Calculated properties

[LAK on r2SCAN geometries] InGaZnO4 (amorphous, low density, 5.53 g/cm³), O atom (bonded to 2 Ga and 2 Zn; to 1 Ga and 2 Zn without the defect; 2.35 Å from the defect) at interstitial H (charge -1; as H on metal; nearest metals Ga at 1.6 Å, Zn at 1.7 Å, Ga at 3.1 Å, Ga at 3.1 Å and Ga at 3.1 Å) (remark: such values missed their lab check; a learned potential made the glass; usually not the lowest form at this charge): quadrupole coupling C_Q of ¹⁷O = 2.79 MHz